DFT results

Crystal & Space group & Case & Method & Remark & Result \\
\hline
B3 AlP & - & $\mathrm{Ta_{Al}}$, charge q = 0, 2S = 2, n$_{def}$ = 1×10²⁰ cm⁻³ & HSE06 (partly with r2SCAN force constants) + T-matrix and Boltzmann transport & the same calculation in r2SCAN missed its lab check; leaves out scattering by the defect's spin or reorientation & mean phonon-defect scattering rate at 1 THz (mass perturbation only) 1.6 ns⁻¹; mean phonon-defect scattering rate at 1.5 THz (mass perturbation only) 17 ns⁻¹; mean phonon-defect scattering rate at 2 THz (mass perturbation only) 260 ns⁻¹; mean phonon-defect scattering rate at 3 THz (mass perturbation only) 110 ns⁻¹; mean phonon-defect scattering rate at 4 THz (mass perturbation only) 65 ns⁻¹; mean phonon-defect scattering rate at 6 THz (mass perturbation only) 65 ns⁻¹ \\
loss of one H atom from adsorbed CH$_{3}$NCH$_{2}$ to the Al/Sc-terminated Al$_{3}$Sc(111) surface, leaving CH$_{3}$NCH* and H* & - & - & RPBE//rev-vdW-DF2 & - & E$_{a}$ from the adsorbed reactant 0.65 eV; E$_{a}$,app (from the gas-phase reactant) -0.41 eV \\
pristine α-Al$_{2}$O$_{3}$(0001) & - & Si atom (in Cl5Si2; bonded to 2 Cl and Si, and to 3 O of the surface) of reacted Si2Cl6 (split into Cl5Si2 (on Al and O) and Cl (on Al)), θ = 0.73 nm⁻² & r2SCAN+rVV10 & other products may be lower & length of the shortest silicon–chlorine bond 2.39 angstrom; d$_{max}$(Si–Cl) 2.40 angstrom; bond length d(Si-Si) 2.50 angstrom; minimum adsorbate–substrate bond length d(Si–O) 1.75 angstrom; distance from Si to the farthest surface O atom bonded to it 1.80 angstrom; height along the surface normal, measured from the adsorbate-free slab's topmost heavy atom 1.0 angstrom \\
InGaZnO$_{4}$ in a low-density amorphous state at 5.24 g/cm³ & - & In atom (bonded to 6 O; 3.40 Å from the defect) at interstitial H (charge +1; as a hydroxyl; nearest metals Ga at 2.5 Å, Zn at 2.7 Å, In at 2.9 Å, Ga at 3.0 Å and In at 3.0 Å) & DFT-r2SCAN & such values missed their lab check, which had only other elements; a learned potential made the glass & QCC C_Q for In-115 316 MHz; electric field gradient asymmetry parameter 0.56 \\
dissociation step *CHCC → *CH + *C2 on the (110) facet of NiAl terminated by both Al and Ni & - & - & rev-vdW-DF2 & not checked against measurements & reaction energy relative to isolated adsorbed species, without coadsorbate interactions 0.08 eV \\
cubic C & Fd$\bar{3}$m & $\mathrm{As_{C}}$–$\mathrm{C_{i}}$ pair, defect charge 0, Cs point symmetry & HSE06 at r2SCAN's lattice & the defect's name may not fit its relaxed structure; the defect has a further local mode, which wasn't calculated & d$_{min}$(C–C) at the defect 1.329 angstrom \\
reactant complex of the gas-phase ligand exchange Ni(CH2CHCH2)Cp + Al(CH3)3 → Ni(CH2CHCH2)(CH3) + Al(CH3)2Cp & - & S = 0 & ωB97M-V//ωB97X-D3(BJ) & not checked against measurements & H − H(separated reactants) at 298 K -30.5 kJ mol⁻¹ \\
transition state of the gas-phase reaction Si(CH3)3(NHSi(CH3)3) + Si(OH)(OSiH3)3 → Si(CH3)3(OSi(OSiH3)3) + Si(CH3)3(NH2) & - & singlet path; second reactant: a molecular model of a lone silanol; surface modeled: silica & ωB97X-D3(BJ) & - & d(Si–N) of the breaking bond 1.89 angstrom; Si-N Mayer bond order (breaking bond) 0.78; d(H–O) of the breaking bond 1.72 angstrom; H-O Mayer bond order (breaking bond) 0.10; length of the developing silicon–oxygen bond 2.29 angstrom; Mayer bond index for the forming Si-O bond 0.31 \\
gas-phase reaction Si(CH3)3(OC(CH3)(CHC(CH3)(O))) → Si(CH3)(OC(CH3)(CHC(CH3)(O))) + C2H6 & - & - & RPBE//PBE0-D3(BJ) & not checked against measurements & reaction enthalpy at 298 K 112.2 kJ mol⁻¹ \\
elementary step Ir(CH$_{2}$CHCH$_{2}$)$_{3}$* + H* → Ir(CH$_{2}$CHCH$_{2}$)$_{2}$* + CH$_{3}$CHCH$_{2}$* on Ir(211) & - & - & RPBE//rev-vdW-DF2 & a much lower path may exist; only an estimate, as no saddle converged & activation energy E$_{a}$ (reference: reactants adsorbed separately) 1.85 eV \\
the reaction H2* → 2 H* on Rh(111) precovered with 9.9 CO per nm² & - & 1.01 nm² cell & optB88-vdW//rev-vdW-DF2 & not checked against measurements & reaction energy relative to isolated adsorbed species, without coadsorbate interactions -0.49 eV \\
a free-standing (001) film of 6 cation layers cut from polar orthorhombic (Pca21) Hf0.5Zr0.5O2 & - & polar axis c, Hf and Zr in alternate planes, at -3% biaxial strain, with 1 × (OH⁻ added on the positive face and H⁺ added on the negative face) per 25 Å² cell & HSE06 on r2SCAN+rVV10 geometries & not checked against measurements; sensitive to the arrangement of H & vacuum level difference between the polar faces (positive minus negative) -0.59 eV \\
gas-phase dissociation SiCl2(SMe2)⁺ → SiCl(SMe2) + Cl⁺ & - & - & ωB97M-V//ωB97X-D3(BJ) & not checked against measurements & energy change on dissociation at 0 K 9.69 eV \\
a-In–Ga–Zn–O with cation ratio In:Ga:Zn = 2:1:3 & - & Ga atom (bonded to 4 O; 3.70 Å from the defect) at interstitial H (charge +1; as a hydroxyl; nearest metals Zn at 2.3 Å, Zn at 2.4 Å, Ga at 2.5 Å, In at 2.9 Å and In at 2.9 Å) & DFT-r2SCAN & such values missed their lab check; a learned potential made the glass & ⁷¹Ga quadrupole coupling constant (C_Q) 20.2 MHz; electric field gradient asymmetry parameter 0.43 \\
5-atom gold nucleus on the clean MgO(100) surface & - & best structure from the search, no reaction with the substrate & rev-vdW-DF2 & the same calculation in r2SCAN+rVV10 missed its lab check; the program warned about an electronic state & island binding energy per atom with respect to well-separated adatoms (> 0 if bound) 1.06 eV; E$_{detach}$ (one atom to an isolated adatom) 0.86 eV; E/atom above the bulk metal 1.23 eV; mean adsorption energy per atom relative to free atoms (positive = exothermic) 2.14 eV; reaction energy for dissociation into adsorbed fragments of 3 and 2 atoms 0.91 eV \\
polar orthorhombic (Pca21) ZrO2 with Sn on 3.12% of the cation sites and uncompensated vacancies on 3.12% of the O sites & - & stress-free, one quasi-random Zr31SnO62 cell, single domain, axis 1 the long one and 3 along the polarization as counted from fluorite & DFT-r2SCAN & not checked against measurements & piezoelectric tensor element e33 -1.68 C/m²; piezoelectric tensor element e31 -2.12 C/m²; piezoelectric tensor element e32 -2.21 C/m²; piezoelectric tensor element e15 -0.44 C/m²; piezoelectric tensor element e24 0.73 C/m² \\
adsorbed atomic Nb on Al-terminated Al$_{3}$Nb(101) (D0_22 structure) & - & most stable termination, unreconstructed & DFT-PBEsol & the same calculation in r2SCAN missed its lab check on pure metals' adatoms; its lowest form is Nb on Al's site plus Al adatom; a lower path may exist; this ideal face wouldn't be stable in equilibrium & migration barrier across [010] 2.18 eV; Q$_{⊥}$ (E$_{f}$ + E$_{m}$) for diffusion perpendicular to [010], stoichiometric crystal at 300 °C 3.08 eV; E$_{saddle}$ (⊥ [010], relative to the unreconstructed defect) 1.22 eV \\
β-Si$_{3}$N$_{4}$(0001) surface with 6.0 NH$_{2}$/nm² and 6.0 NH/nm² & - & reaction N-H* + Sn(NMe2)4 → N-Sn(NMe2)3* + HNMe2 (first ligand exchange), 1.50 nm² supercell & r2SCAN+rVV10 & - & TS distance between the H and N atoms that become bonded 1.25 angstrom; TS distance between the Sn and N atoms that become bonded 2.33 angstrom; d(N–H) at the TS (bond cleaved) 1.35 angstrom; d(Sn–N) at the TS (bond cleaved) 2.21 angstrom; lower bound on the magnitude of the imaginary frequency at the transition state 1160 cm⁻¹ \\
gas-phase reaction CF2Cl2 → CF2Cl + Cl & - & - & PBE0-D3(BJ) & - & DH_298 (bond dissociation enthalpy) 329.3 kJ mol⁻¹; ΔS of reaction at T = 298 K and p = 1 bar 150 J/(mol K) \\
B20 CoSi & - & - & DFT-r2SCAN & not checked against measurements & ρ₀λ product (constant mean free path approximation) 114 ×10⁻¹⁶ Ω m² \\
Ta(CH$_{3}$)$_{2}$Cl adsorbate on an ε-TaN(10$\bar{1}$1) slab with N termination & - & - & optB88-vdW//rev-vdW-DF2 & the same calculation in rev-vdW-DF2 missed its lab check & energy of formation from Ta(s), CH$_{4}$(g), HCl(g) and H$_{2}$(g) -1.84 eV \\
wurtzite GaN with Zn on 16.7% of the cation sites and Ge on 16.7% of the cation sites & - & stress-free, one quasi-random Ga32Zn8Ge8N48 cell & DFT (LDA) & not checked against measurements & squared thickness-mode coupling factor k_t² 1.4 % \\
antifluorite Ir$_{2}$P & - & r²SCAN geometry & r2SCAN + Boltzmann transport with a constant mean free path & not checked against measurements; the lattice has imaginary phonons at 295 K in one or more functionals & transverse Lorentz-force magnetoresistance Δρ/ρ (mean over three axes, B × MFP = 100 T nm) 0.44 %; transverse Lorentz-force magnetoresistance Δρ/ρ (mean over three axes, B × MFP = 1000 T nm) 16 %; orbital LMR at B × MFP = 100 T nm (mean of three axes) 0.12 %; orbital LMR at B × MFP = 1000 T nm (mean of three axes) 2.9 % \\
F$_{2}$ on unpassivated, bare Mo(110) & - & coverage 0.89 per nm², reacted: split into 2 × F (on Mo), 1 F-F bond opened & r2SCAN+rVV10 & - & minimum F-Mo distance between adsorbate F and surface Mo 2.12 angstrom \\